With DFT-HSE06, we obtain for the (011) surface of MnPS3 [C2/m] (ending in half a plane of S over half a plane of S, MnP, half a plane of S and 2 S, from the bulk band edges) an ionization potential of 6.5 eV.

With r2SCAN+rVV10 with HSE06 band edges, we obtain for Te substituting for Bi in Sr4BiI5 [C2/m] (under the most favorable growth conditions for the defect) a defect formation energy at the valence band maximum (q = +1) of -1.44 eV and a defect formation energy at the valence band maximum (q = 0) of 0.44 eV.

With DFT-r2SCAN, we obtain for the (001) surface of HfRh4Zn2Ga [P4/mmm] (ending in half a plane of ZnGa over 2 Rh) a surface energy σ of 2.2 J/m^2.

Calculations on Mg substituting for Sm in Sm(IO3)3 [P2_1/c] with DFT-HSE06 (remark: 4f levels left out) yield a transition level ε(+3/+1) measured from the VBM of 1.01 eV, a transition level ε(+3/+1) measured down from the CBM of 3.98 eV, a transition level ε(+1/-1) measured from the VBM of 1.13 eV and a transition level ε(+1/-1) measured down from the CBM of 3.86 eV.

With DFT-HSE06, we obtain for a random alloy of Lu0.5Bi0.5VO4 [I41/amd] a calculated E_gap of 4.2 eV.

Calculations on the (011) surface of Sr2Mn(PO4)(P2O7) [P2_1/c] (top layer SrO4, then O, from the bulk band edges) with r2SCAN+U yield an EA of 5.3 eV.

Calculations on a random alloy of Ti0.95Zr0.05O2 [Pbca] with DFT-r2SCAN yield an enthalpy of mixing of 4.7 meV atom⁻¹, a regular solution parameter Ω of 0.296 eV per shared site, a theoretical density of 4.18 g/cm³ and a relative volume deviation from Vegard's law of 0.0 %.

With DFT-r2SCAN, we obtain for Mg on In's site next to Si on In's site in bixbyite In2O3 [Ia-3] a pairing energy for (Mg_In-Si_In)^+1 from Mg_In^0 + Si_In^+1 (positive if bound) of 0.45 eV and a pairing energy for (Mg_In-Si_In)^0 from Mg_In^-1 + Si_In^+1 (positive if bound) of 0.40 eV.

With DFT-r2SCAN, we obtain for TiMn2P12 [C2/c] an average volume per atom of 15 Å³/atom.

With DFT-HSE06, we obtain for CrN(011) [Immm] (top layer a half-occupied layer of Cr, then N, from the bulk band edges) an EA of 2.6 eV.

With DFT-HSE06, we obtain for AgIn2AsTe2(100) [I-4m2] (top layer AgIn2AsTe2, then AgIn2AsTe2, from the bulk band edges) an EA of 4.7 eV.

Calculations on Heusler Ni2CuSn(110) (top layer Ni2CuSn, then Ni2CuSn) with DFT-r2SCAN yield an isotropic part of the surface stress tensor (positive for tension) of 3.2 N/m.